[transition-state theory on optB88-vdW//r2SCAN+rVV10] bare Ru(0001), reaction Ru(dmpd)2 → C14H21Ru* + H* (by C-H scission; Ru(dmpd)2 = bis(2,4-dimethylpentadienyl)ruthenium) at a full inhibitor layer of acetylacetone (enol) (bound by Hacac → C5H7O2* + ½ H2; 2.5 per nm²), less one molecule per cell,, 1.57 nm² cell, gas at 10 Pa (remark: not checked against measurements; assumes that the H is carried off; with estimated vibrations): log₁₀ of the net reaction rate per surface site (s⁻¹) at 150 °C, side reactions ignored = 2.3, log₁₀ of the net reaction rate per surface site (s⁻¹) at 250 °C, side reactions ignored = 1.4, log₁₀ of the net reaction rate per surface site (s⁻¹) at 350 °C, side reactions ignored = 0.7
[transition-state theory on rev-vdW-DF2//r2SCAN+rVV10] amorphous Al2O3 with 7.2 OH per nm², reaction [C2H5S]* + MoO2Cl2 → Cl* + [C2H5S]MoO2Cl at a full inhibitor layer of ethanethiol (bound by EtSH + OH* → C2H5S* + H2O; 4.5 per nm²), less one molecule per cell,, 1.11 nm² cell, gas at 10 Pa (remark: not checked against measurements; one patch of a glass that a learned potential made; the slab has a lower form; with estimated vibrations): log₁₀ of the net reaction rate per surface site (s⁻¹) at 250 °C, side reactions ignored = 1.7, log₁₀ of the net reaction rate per surface site (s⁻¹) at 400 °C, side reactions ignored = 0.9, log₁₀ of the net reaction rate per surface site (s⁻¹) at 550 °C, side reactions ignored = 0.4
[transition-state theory on optB88-vdW//r2SCAN+rVV10] bare Co(0001), reaction Mo(MeCp)(CO)2(NO) → Mo(MeCp)(CO)(NO)* + CO* (Mo(MeCp)(CO)2(NO) = dicarbonyl(methylcyclopentadienyl)(nitrosyl)molybdenum), 0.84 nm² cell, gas at 10 Pa (remark: r2SCAN+rVV10 missed its lab check on sticking probabilities; a higher saddle may lie on the way; the product can fall back, so it assumes a further step that takes 1 s): log₁₀ of the net reaction rate per surface site (s⁻¹) at 150 °C, side reactions ignored = 3.5, log₁₀ of the net reaction rate per surface site (s⁻¹) at 250 °C, side reactions ignored = 3.0, log₁₀ of the net reaction rate per surface site (s⁻¹) at 350 °C, side reactions ignored = 2.7, log₁₀ of the net reaction rate per surface site (s⁻¹) at 450 °C, side reactions ignored = 2.4
[transition-state theory on optB88-vdW//r2SCAN+rVV10] bare (110) face of tungsten, reaction Hf(NMe2)4 → C8H23HfN4* + H* (by C-H scission; Hf(NMe2)4 = tetrakis(dimethylamido)hafnium) at a full inhibitor layer of acetic acid (bound by AcOH → C2H3O2* + ½ H2; 7.4 per nm²), less one molecule per cell,, at a gas pressure of 10 Pa, in a 1.48 nm² simulation cell (remark: not checked against measurements; a product has no bond to the surface, and might desorb; assumes that the H is carried off; with estimated vibrations): log₁₀ of the net reaction rate per surface site (s⁻¹) at 150 °C, side reactions ignored = -23.9, log₁₀ of the net reaction rate per surface site (s⁻¹) at 250 °C, side reactions ignored = -20.7, log₁₀ of the net reaction rate per surface site (s⁻¹) at 350 °C, side reactions ignored = -18.4
[transition-state theory on r2SCAN+rVV10] pristine TiN(100), reaction [CHO2]* + Ru(tmm)(CO)3 → [CHO2]Ru(tmm)(CO)2* + CO (Ru(tmm)(CO)3 = tricarbonyl(trimethylenemethane)ruthenium) at a full inhibitor layer of HCOOH (bound by HCOOH → CHO2* + ½ H2; 5.6 per nm²), at a gas pressure of 10 Pa, in a 1.78 nm² simulation cell (remark: not checked against measurements; from a constrained structure, not a true saddle; with estimated vibrations): log₁₀ of the net reaction rate per surface site (s⁻¹) at 150 °C, side reactions ignored = -22.6, log₁₀ of the net reaction rate per surface site (s⁻¹) at 250 °C, side reactions ignored = -18.4, log₁₀ of the net reaction rate per surface site (s⁻¹) at 350 °C, side reactions ignored = -15.5
[transition-state theory on ωB97M-V//r2SCAN+rVV10] methylated amorphous SiO2 (a model of SiOCH), with 2.8 Si-CH3 and 1.4 OH per nm², reaction O-H* + Ru(EtCp)2 → O-Ru(EtCp)* + EtCpH (Ru(EtCp)2 = bis(ethylcyclopentadienyl)ruthenium) at a full inhibitor layer of (dimethylamino)trimethylsilane (bound by SiMe3(NMe2) + H* → SiC3H9* + C2H7N; 0.7 per nm²), 1.45 nm² cell, gas at 10 Pa (remark: not checked against measurements; one patch of a glass that a learned potential made; the slab may have a lower form; with estimated vibrations): log₁₀ of the net reaction rate per surface site (s⁻¹) at 150 °C, side reactions ignored = -24.9, log₁₀ of the net reaction rate per surface site (s⁻¹) at 250 °C, side reactions ignored = -20.1, log₁₀ of the net reaction rate per surface site (s⁻¹) at 350 °C, side reactions ignored = -17.0
[transition-state theory on optB88-vdW//r2SCAN+rVV10] amorphous Si3N4 with 4.3 NH2 and 4.3 NH per nm², reaction N-H* + SiH(NMe2)3 → N-Si(NMe2)3* + H2 (SiH(NMe2)3 = tris(dimethylamino)silane), 1.16 nm² cell, gas at 10 Pa (remark: r2SCAN+rVV10 missed its lab check on sticking probabilities; its edge-sharing tetrahedra may be unusually reactive; one patch of a glass that a learned potential made; the adsorbed and transition states count from slightly different forms of the surface; the slab has a lower form; with estimated vibrations): log₁₀ of the net reaction rate per surface site (s⁻¹) at 150 °C, side reactions ignored = -13.4, log₁₀ of the net reaction rate per surface site (s⁻¹) at 250 °C, side reactions ignored = -11.3, log₁₀ of the net reaction rate per surface site (s⁻¹) at 350 °C, side reactions ignored = -9.9, log₁₀ of the net reaction rate per surface site (s⁻¹) at 450 °C, side reactions ignored = -8.9
[transition-state theory on optB88-vdW//r2SCAN+rVV10] bare (110) face of molybdenum, reaction MoO2Br2 → MoO2Br* + Br* at a full inhibitor layer of (dimethylamino)trimethylsilane (bound by SiMe3(NMe2) → SiC5H14N* + ½ H2; 2.0 per nm²), less one molecule per cell,, at a gas pressure of 10 Pa, in a 1.54 nm² simulation cell (remark: not checked against measurements; an upper limit; other bonds change too; with estimated vibrations): log₁₀ of the net reaction rate per surface site (s⁻¹) at 250 °C, side reactions ignored = 4.1, log₁₀ of the net reaction rate per surface site (s⁻¹) at 400 °C, side reactions ignored = 4.1, log₁₀ of the net reaction rate per surface site (s⁻¹) at 550 °C, side reactions ignored = 4.0
[transition-state theory on rev-vdW-DF2//r2SCAN+rVV10] bare (111) face of copper, reaction Ru(EtCp)2 → Ru(EtCp)* + EtCp* (Ru(EtCp)2 = bis(ethylcyclopentadienyl)ruthenium) at a full inhibitor layer of 1,3-dimethylimidazol-2-ylidene (bound by IMe → C5H7N2* + ½ H2; 3.4 per nm²), at a gas pressure of 10 Pa, in a 1.48 nm² simulation cell (remark: not checked against measurements; a surface atom is drawn up, over an unknown barrier; from a constrained structure, not a true saddle; the final products' energy is unknown; with estimated vibrations): log₁₀ of the net reaction rate per surface site (s⁻¹) at 150 °C, side reactions ignored = -39.8, log₁₀ of the net reaction rate per surface site (s⁻¹) at 250 °C, side reactions ignored = -32.3, log₁₀ of the net reaction rate per surface site (s⁻¹) at 350 °C, side reactions ignored = -27.2
[transition-state theory on HSE06-D3(BJ)//r2SCAN+rVV10] amorphous HfO2 with 6.7×10¹⁴ OH/cm², reaction O-[C4H12NSi]* + Ru(EtCp)2 → O-Ru(EtCp)* + [C4H12NSi]EtCp (Ru(EtCp)2 = bis(ethylcyclopentadienyl)ruthenium) at a full inhibitor layer of bis(dimethylamino)dimethylsilane (bound by SiMe2(NMe2)2 + H* → SiC4H12N* + C2H7N; 1.7 per nm²), at a gas pressure of 10 Pa, in a 1.19 nm² simulation cell (remark: not checked against measurements; from a constrained structure, not a true saddle; one patch of a glass that a learned potential made; the final products' energy is unknown; with estimated vibrations): log₁₀ of the net reaction rate per surface site (s⁻¹) at 150 °C, side reactions ignored = -57.8, log₁₀ of the net reaction rate per surface site (s⁻¹) at 250 °C, side reactions ignored = -47.1, log₁₀ of the net reaction rate per surface site (s⁻¹) at 350 °C, side reactions ignored = -39.8
[transition-state theory on rev-vdW-DF2//r2SCAN+rVV10] Si(110) slab with one H adsorbed on each Si atom of the top layer, reaction Si-H* + SiMe3(NMe2) → Si-SiMe3* + HNMe2 (SiMe3(NMe2) = (dimethylamino)trimethylsilane), at a gas pressure of 10 Pa, in a 1.25 nm² simulation cell (remark: this method missed its lab check on sticking probabilities; a higher saddle may lie on the way; the saddle covers only part of the step): log₁₀ of the net reaction rate per surface site (s⁻¹) at 150 °C, side reactions ignored = -18.9, log₁₀ of the net reaction rate per surface site (s⁻¹) at 250 °C, side reactions ignored = -15.8, log₁₀ of the net reaction rate per surface site (s⁻¹) at 350 °C, side reactions ignored = -13.7, log₁₀ of the net reaction rate per surface site (s⁻¹) at 450 °C, side reactions ignored = -12.1